DFT results

Calculations on an O atom (bonded to 2 Ga and 1 Zn at 1.83 to 2.07 Å) in InGaZnO4 (amorphous, low density, 4.75 g/cm³) (sample 5, generated by quenching, no defect introduced) with LAK on r²SCAN geometries (remark: such values missed their lab check; a learned potential made the glass; the sign means little, as η is near 1) yield a C_Q (e²qQ/h) of ¹⁷O of -4.91 MHz. Calculations on an O atom (bonded to 4 In; 3.49 Å from the defect) at an O vacancy (charge +2; the missing O was bonded to 3 In; nearest metals In at 2.2 Å, In at 2.4 Å, In at 2.6 Å, In at 3.2 Å and In at 3.6 Å) in amorphous In2O3 with LAK on r²SCAN geometries (remark: such values missed their lab check; a learned potential made the glass) yield a C_Q (e²qQ/h) of ¹⁷O of 2.04 MHz. With r2SCAN, we obtain for an O atom (bonded to 3 In; to 4 In without the defect; 3.90 Å from the defect) at an O vacancy holding one H (charge -1; as H on metal; the missing O was bonded to 2 In and 1 Ga; nearest metals Ga at 2.0 Å, In at 2.7 Å, In at 3.0 Å, In at 3.1 Å and In at 3.4 Å) in amorphous oxide with a metal composition of In:Ga:Zn = 10:1:1 (remark: such values missed their lab check; a learned potential made the glass; it may ionize in a larger cell; metals trap two of the electrons, and in HSE06 such forms are almost never as stable as charge +1; includes a lasting rearrangement of the glass) a C_Q (e²qQ/h) of ¹⁷O of 6.29 MHz and a quadrupolar asymmetry of 0.63. Calculations on an O atom (bonded to 2 In and 2 Zn; 3.64 Å from the defect) at an O vacancy (charge 0; the missing O was bonded to 1 In and 3 Zn; nearest metals In at 1.6 Å, Zn at 1.8 Å, Zn at 2.3 Å, Zn at 2.4 Å and Ga at 3.6 Å) in amorphous oxide with a metal composition of In:Ga:Zn = 1:1:2 with r2SCAN (remark: such values missed their lab check; a learned potential made the glass) yield a C_Q (e²qQ/h) of ¹⁷O of -3.36 MHz and a quadrupolar asymmetry of 0.66. With HSE06 on r²SCAN geometries, we obtain for an O atom (bonded to 1 In and 2 Ga; 3.94 Å from the defect) at an O vacancy (charge +2; the missing O was bonded to 1 Ga and 3 Zn; nearest metals Zn at 2.2 Å, Zn at 2.4 Å, Ga at 2.7 Å, Zn at 2.9 Å and In at 3.5 Å) in amorphous oxide with a metal composition of In:Ga:Zn = 1:2:1 (remark: such values missed their lab check; a learned potential made the glass) a C_Q (e²qQ/h) of ¹⁷O of 4.50 MHz. Calculations on an O atom (bonded to 1 In and 2 Ga; to 2 In and 2 Ga without the defect; 2.95 Å from the defect) at interstitial H (charge -1; as a hydroxyl; nearest metals In at 2.5 Å, Zn at 2.6 Å, Ga at 2.6 Å, In at 2.6 Å and In at 3.0 Å) in amorphous oxide with a metal composition of In:Ga:Zn = 2:1:1 with r2SCAN (remark: such values missed their lab check; a learned potential made the glass; it may ionize in a larger cell; metals trap two of the electrons, and in HSE06 such forms are almost never as stable as charge +1; includes a lasting rearrangement of the glass) yield a C_Q (e²qQ/h) of ¹⁷O of 3.04 MHz and a quadrupolar asymmetry of 0.65. With HSE06 on r²SCAN geometries, we obtain for an O atom (bonded to 1 In and 2 Ga; 3.96 Å from the defect) at an O vacancy holding one H (charge -1; as H on metal; the missing O was bonded to 4 In; nearest metals In at 2.1 Å, In at 2.3 Å, In at 2.3 Å, In at 2.6 Å and Ga at 3.1 Å) in amorphous In-Ga oxide (In:Ga = 1:1) (remark: such values missed their lab check; a learned potential made the glass; it may ionize in a larger cell; metals trap two of the electrons, and in HSE06 such forms are almost never as stable as charge +1) a C_Q (e²qQ/h) of ¹⁷O of 6.35 MHz. Calculations on an O atom (bonded to 3 Ga and 1 Zn; 3.55 Å from the defect) at interstitial H (charge +1; as a hydroxyl; nearest metals Ga at 2.3 Å, Zn at 2.4 Å, Ga at 2.8 Å, In at 3.1 Å and Zn at 3.2 Å) in amorphous oxide with a metal composition of In:Ga:Zn = 4:2:3 with HSE06 on r²SCAN geometries (remark: such values missed their lab check; a learned potential made the glass) yield a C_Q (e²qQ/h) of ¹⁷O of -2.33 MHz. With r²SCAN with semicore states, we obtain for an O atom (bonded to 1 Ga and 3 Zn at 1.86 to 2.19 Å) in amorphous Ga-Zn-O with Ga:Zn = 1:5 (sample 1, generated by quenching, no defect introduced) (remark: such values missed their lab check; a learned potential made the glass) a C_Q (e²qQ/h) of ¹⁷O of -2.20 MHz. With LAK on r²SCAN geometries, we obtain for an O atom (bonded to 2 In and 2 Zn at 1.94 to 2.14 Å) in amorphous oxide with a metal composition of In:Ga:Zn = 5:1:3 (sample 3, generated by quenching, no defect introduced) (remark: such values missed their lab check; a learned potential made the glass) a C_Q (e²qQ/h) of ¹⁷O of 1.95 MHz. With r2SCAN, we obtain for an O atom (bonded to 2 In and 2 Zn; 3.14 Å from the defect) at an O vacancy holding one H (charge +1; as H on metal; the missing O was bonded to 1 In, 1 Ga and 2 Zn; nearest metals Zn at 2.0 Å, Zn at 2.0 Å, In at 2.5 Å, Ga at 2.9 Å and Ga at 3.2 Å) in amorphous In-Ga-Zn oxide (In:Ga:Zn = 3:1:2) (remark: such values missed their lab check; a learned potential made the glass) a C_Q (e²qQ/h) of ¹⁷O of -1.90 MHz and a quadrupolar asymmetry of 0.49. Calculations on an O atom (bonded to 3 In and 1 Zn; 3.02 Å from the defect) at an O vacancy holding one H (charge +1; as H on metal; the missing O was bonded to 3 In and 1 Ga; nearest metals In at 2.2 Å, In at 2.3 Å, Zn at 2.8 Å, In at 2.8 Å and Ga at 3.3 Å) in amorphous oxide with a metal composition of In:Ga:Zn = 4:1:1 with LAK on r²SCAN geometries (remark: such values missed their lab check; a learned potential made the glass) yield a C_Q (e²qQ/h) of ¹⁷O of 2.69 MHz. With HSE06 on r²SCAN geometries, we obtain for an O atom (neighbours Ga at 1.84 Å (which has 4 O), Zn at 1.92 Å (4 O), Zn at 2.10 Å (4 O), Zn at 2.21 Å (4 O); 2.52 Å from the defect) at interstitial H (charge -1; as H on metal; nearest metals Zn at 1.7 Å, Zn at 1.8 Å, Ga at 2.5 Å, Zn at 3.1 Å and Ga at 3.3 Å) in amorphous Ga-Zn-O with Ga:Zn = 1:1 (remark: such values missed their lab check; a learned potential made the glass; usually not the lowest form at this charge) a C_Q (e²qQ/h) of ¹⁷O of -4.40 MHz and a quadrupolar asymmetry of 0.24. Calculations on an O atom (bonded to 4 Zn; 3.53 Å from the defect) at interstitial H (charge -1; as a hydroxyl; nearest metals Zn at 2.4 Å, Zn at 2.5 Å, In at 2.6 Å, Zn at 2.7 Å and In at 2.9 Å) in amorphous In-Zn-O with In:Zn = 1:5 with LAK on r²SCAN geometries (remark: such values missed their lab check; a learned potential made the glass; it may ionize in a larger cell; metals trap two of the electrons, and in HSE06 such forms are almost never as stable as charge +1) yield a C_Q (e²qQ/h) of ¹⁷O of -0.89 MHz. Calculations on an O atom (bonded to 1 In, 1 Ga and 2 Zn; 2.54 Å from the defect) at an O vacancy holding one H (charge -1; as H on metal; the missing O was bonded to 1 Ga and 3 Zn; nearest metals Ga at 1.6 Å, Zn at 1.6 Å, Ga at 2.0 Å, Ga at 3.2 Å and Ga at 3.3 Å) in amorphous oxide with a metal composition of In:Ga:Zn = 1:3:2 with HSE06 on r²SCAN geometries (remark: such values missed their lab check; a learned potential made the glass; it may ionize in a larger cell; metals trap two of the electrons, and in HSE06 such forms are almost never as stable as charge +1; the sign means little, as η is near 1) yield a C_Q (e²qQ/h) of ¹⁷O of -3.39 MHz. With r2SCAN, we obtain for an O atom (bonded to 2 In, 1 Ga and 1 Zn; to 2 In and 1 Ga without the defect; 3.89 Å from the defect) at interstitial H (charge +1; as a hydroxyl; nearest metals Zn at 2.4 Å, Zn at 2.4 Å, In at 2.7 Å, In at 3.4 Å and Ga at 3.5 Å) in amorphous oxide with a metal composition of In:Ga:Zn = 2:2:1 (remark: such values missed their lab check; a learned potential made the glass) a C_Q (e²qQ/h) of ¹⁷O of 3.78 MHz and a quadrupolar asymmetry of 0.68. Calculations on an O atom (bonded to 2 Ga and 1 Zn; 2.46 Å from the defect) at an O vacancy holding one H (charge -1; as H on metal; the missing O was bonded to 1 Ga and 3 Zn; nearest metals Zn at 1.5 Å, Zn at 1.6 Å, Zn at 1.8 Å, Zn at 2.0 Å and Zn at 3.3 Å) in amorphous Ga-Zn oxide (Ga:Zn = 1:2) with LAK on r²SCAN geometries (remark: such values missed their lab check; a learned potential made the glass; metals trap two of the electrons, and in HSE06 such forms are almost never as stable as charge +1) yield a C_Q (e²qQ/h) of ¹⁷O of -4.30 MHz. With LAK on r²SCAN geometries, we obtain for an O atom (bonded to 1 In and 2 Ga; 3.31 Å from the defect) at interstitial H (charge -1; as a hydroxyl; nearest metals Ga at 2.4 Å, Ga at 2.5 Å, Ga at 2.9 Å, In at 3.1 Å and Ga at 3.3 Å) in amorphous oxide with a metal composition of In:Ga:Zn = 1:4:1 (remark: such values missed their lab check; a learned potential made the glass; metals trap two of the electrons, and in HSE06 such forms are almost never as stable as charge +1) a C_Q (e²qQ/h) of ¹⁷O of 5.38 MHz. Calculations on an O atom (bonded to 3 Ga; 2.75 Å from the defect) at an O vacancy (charge +2; the missing O was bonded to 3 Ga; nearest metals Ga at 2.2 Å, Ga at 2.3 Å, Ga at 2.7 Å, Ga at 3.3 Å and Ga at 3.8 Å) in amorphous Ga2O3 with r2SCAN (remark: such values missed their lab check; a learned potential made the glass) yield a C_Q (e²qQ/h) of ¹⁷O of 6.92 MHz and a quadrupolar asymmetry of 0.41. Calculations on an O atom (bonded to 3 Ga; 3.58 Å from the defect) at interstitial H (charge -1; as H on metal; nearest metals Ga at 1.6 Å, Ga at 2.6 Å, Ga at 3.1 Å, Ga at 3.2 Å and Ga at 3.3 Å) in amorphous In-Ga-O with In:Ga = 1:5 with HSE06 on r²SCAN geometries (remark: such values missed their lab check; a learned potential made the glass; usually not the lowest form at this charge) yield a C_Q (e²qQ/h) of ¹⁷O of 5.95 MHz. With LAK on r²SCAN geometries, we obtain for an O atom (neighbours Ga at 1.82 Å (which has 5 O), Zn at 1.93 Å (4 O), In at 2.11 Å (5 O); 2.78 Å from the defect) at an O vacancy (charge +2; the missing O was bonded to 2 In and 1 Zn; nearest metals In at 2.6 Å, In at 2.6 Å, Zn at 2.9 Å, Ga at 3.1 Å and In at 3.5 Å) in amorphous oxide with a metal composition of In:Ga:Zn = 3:1:1 (remark: such values missed their lab check; a learned potential made the glass; includes a lasting rearrangement of the glass) a C_Q (e²qQ/h) of ¹⁷O of 4.56 MHz and a quadrupolar asymmetry of 0.69. Calculations on an O atom (bonded to 4 In; 3.63 Å from the defect) at interstitial H (charge +1; as a hydroxyl; nearest metals Zn at 2.4 Å, Zn at 2.5 Å, Zn at 2.6 Å, In at 2.7 Å and Zn at 2.8 Å) in amorphous In-Zn-O with In:Zn = 1:3 with r2SCAN (remark: such values missed their lab check; a learned potential made the glass; includes a lasting rearrangement of the glass) yield a C_Q (e²qQ/h) of ¹⁷O of 3.49 MHz and a quadrupolar asymmetry of 0.58.